First-principles data

According to PBEsol+DMFT, Ni4Au (C2/m) has a largest paramagnetic-state d-shell local moment at long times of 0.378 μ_B, a largest instantaneous d-shell magnetic moment of 1.039 μ_B and a QP mass enhancement of 2.551.
At the r²SCAN level, Ge_C in Si5C (Cmc21) (substitution level 1/6) shows a lattice constant a of 3.617 Å, a b of 9.966 Å, a c of 12.30 Å, an average nearest-neighbor distance at the 4-coordinate dopant site of 2.398 Å and a relative change in volume per atom of 3.707 %.
According to rev-vdW-DF2, a (1 0 0) slab of Au2Sr4N (I4/mmm) (7.6 Å slab) (remark: doubtful: it includes the strain energy of another functional's geometry) has a surface energy σ of 0.6 J/m2.
At the r2SCAN+SOC level, a (11-20) slab of PdRh (P3m1) (6.8 Å slab) (remark: doubtful) shows a near-Fermi-level density of states (DOS, window half-width ≈ 0.2 eV) of 1.685 states/eV per atom.